Calculated properties

Formula  System  Theory  Remark  Result
Mg cluster with 4 atoms on H-covered Si(111), at one H per top Si atom  lowest-energy structure found, unreacted with the surface  DFT (PBEsol)  the same calculation in r2SCAN+rVV10 missed its lab check; a larger cell may hold a lower, longer shape; rests on an intact structure that is metastable against reacting with the surface  binding energy per atom against isolated adatoms (positive if bound) 0.40 eV; energy to detach one atom as an isolated adatom 0.60 eV; energy per atom relative to the bulk metal 1.19 eV; binding energy per atom against free atoms (positive if bound) 0.52 eV; energy to split into adsorbed clusters of 2 and 2 atoms 0.99 eV
2-atom Ag nanocluster on the clean (10-10) face of wurtzite-type ZnO  lowest-energy structure found, unreacted with the surface  rev-vdW-DF2  the same calculation in r2SCAN+rVV10 missed its lab check  binding energy per atom against isolated adatoms (positive if bound) 0.72 eV; energy to detach one atom as an isolated adatom 1.44 eV; energy per atom relative to the bulk metal 0.90 eV; binding energy per atom against free atoms (positive if bound) 1.87 eV
In_2 on O-terminated TiN(111), O filling every site of the next N layer  lowest-energy structure found, unreacted with the surface  DFT (PBEsol)  the same calculation in r2SCAN+rVV10 missed its lab check; an idealized termination  binding energy per atom against isolated adatoms (positive if bound) -0.13 eV; energy to detach one atom as an isolated adatom -0.25 eV; binding energy per atom against free atoms (positive if bound) 2.61 eV
a 4-atom Cu cluster on bare hexagonal La2O3(0001)  lowest form found, unreacted with the surface  HSE06+D3(BJ)//r2SCAN+rVV10  the same calculation in r2SCAN+rVV10 missed its lab check  binding energy per atom against isolated adatoms (positive if bound) 1.10 eV; binding energy per atom against free atoms (positive if bound) 2.21 eV; energy to split into adsorbed clusters of 2 and 2 atoms 1.31 eV
Ag cluster with 3 atoms on Cu(100)  lowest-energy structure found, unreacted with the surface  r2SCAN+rVV10  this method missed its lab check  binding energy per atom against isolated adatoms (positive if bound) 0.17 eV; energy to detach one atom as an isolated adatom 0.28 eV; energy per atom relative to the bulk metal 0.17 eV; binding energy per atom against free atoms (positive if bound) 3.00 eV
Mo cluster with 2 atoms on Ir(111)  lowest-energy structure found, unreacted with the surface  RPBE  the same calculation in r2SCAN+rVV10 missed its lab check  binding energy per atom against isolated adatoms (positive if bound) -0.07 eV; energy to detach one atom as an isolated adatom -0.13 eV; energy per atom relative to the bulk metal 1.13 eV; binding energy per atom against free atoms (positive if bound) 4.52 eV
a 3-atom Ag cluster on α-cristobalite SiO2(101) with 4.9 F per nm²  lowest form found, unreacted with the surface  DFT (PBEsol)  the same calculation in r2SCAN+rVV10 missed its lab check  binding energy per atom against isolated adatoms (positive if bound) 1.03 eV; energy to detach one atom as an isolated adatom 1.10 eV; energy per atom relative to the bulk metal 2.00 eV; binding energy per atom against free atoms (positive if bound) 1.09 eV
iridium cluster (n = 3) on a bare ZrN(100) substrate  lowest-energy structure found, unreacted with the surface  RPBE  the same calculation in r2SCAN+rVV10 missed its lab check; the program warned about an electronic state  binding energy per atom against isolated adatoms (positive if bound) 0.56 eV; energy to detach one atom as an isolated adatom 1.12 eV; energy per atom relative to the bulk metal 1.14 eV; binding energy per atom against free atoms (positive if bound) 5.39 eV
palladium cluster (n = 4) on a bare AlN(10-10) substrate  lowest-energy structure found, unreacted with the surface  rev-vdW-DF2  the same calculation in r2SCAN+rVV10 missed its lab check  binding energy per atom against isolated adatoms (positive if bound) 0.33 eV; energy to detach one atom as an isolated adatom 0.65 eV; energy per atom relative to the bulk metal 0.86 eV; binding energy per atom against free atoms (positive if bound) 3.16 eV; energy to split into adsorbed clusters of 2 and 2 atoms 0.62 eV
a 3-atom Co cluster on bare GaAs(110)  lowest form found, including any reaction with the surface  rev-vdW-DF2  the same calculation in r2SCAN+rVV10 missed its lab check; an atom lies within the surface; it reacts with the surface, and a lower structure may well be missing; its magnetic state differs between methods  binding energy per atom against isolated adatoms (positive if bound) 0.63 eV; energy per atom relative to the bulk metal 1.18 eV; binding energy per atom against free atoms (positive if bound) 3.99 eV
3-atom Rh cluster on Ru(0001), with a full layer of H in fcc hollows  energetically lowest form found, including reactive binding to the surface  RPBE  the same calculation in r2SCAN+rVV10 missed its lab check; it reacts with the surface, and a lower structure may well be missing  binding energy per atom against isolated adatoms (positive if bound) 0.62 eV; energy per atom relative to the bulk metal 0.83 eV; binding energy per atom against free atoms (positive if bound) 4.16 eV
4-atom Rh cluster on the β-Si3N4(10-10) surface with NH2 and NH groups at 4.5 and 4.5 per nm², respectively  lowest-energy structure found, unreacted with the surface  HSE06+D3(BJ)//r2SCAN+rVV10  the same calculation in r2SCAN+rVV10 missed its lab check; an atom lies within the surface; may include a change of the surface itself  binding energy per atom against isolated adatoms (positive if bound) 0.90 eV
ruthenium cluster (n = 4) on a graphene support  lowest-energy structure found, unreacted with the surface  DFT (PBEsol)  the same calculation in r2SCAN+rVV10 missed its lab check  binding energy per atom against isolated adatoms (positive if bound) 1.79 eV; energy to detach one atom as an isolated adatom 2.68 eV; energy per atom relative to the bulk metal 3.65 eV; binding energy per atom against free atoms (positive if bound) 4.12 eV; energy to split into adsorbed clusters of 2 and 2 atoms 4.05 eV
Ir cluster with 6 atoms on Ti(0001)  lowest-energy structure found, unreacted with the surface  r2SCAN+rVV10  this method missed its lab check; the slab's magnetism may be an artefact  binding energy per atom against isolated adatoms (positive if bound) 0.23 eV; energy per atom relative to the bulk metal -0.69 eV; binding energy per atom against free atoms (positive if bound) 8.27 eV; energy to split into adsorbed clusters of 4 and 2 atoms 0.52 eV; energy to split into adsorbed clusters of 3 and 3 atoms 0.58 eV
tantalum cluster (n = 4) on a bare MgO(100) substrate  lowest-energy structure found, unreacted with the surface  DFT (PBEsol)  the same calculation in r2SCAN+rVV10 missed its lab check  binding energy per atom against isolated adatoms (positive if bound) 3.51 eV; energy to detach one atom as an isolated adatom 5.83 eV; energy per atom relative to the bulk metal 3.21 eV; binding energy per atom against free atoms (positive if bound) 5.72 eV; energy to split into adsorbed clusters of 2 and 2 atoms 5.00 eV
Pt_3 cluster on 1L-WS2  lowest-energy structure found, unreacted with the surface  rev-vdW-DF2  the same calculation in r2SCAN+rVV10 missed its lab check  binding energy per atom against isolated adatoms (positive if bound) 0.76 eV; energy to detach one atom as an isolated adatom 1.77 eV; energy per atom relative to the bulk metal 2.35 eV